Simulation summary

* Mn6FeCo5 (Immm), (001) surface, 17.8 Å film: r2SCAN meta-GGA (remark: doubtful) work function φ 4.51 eV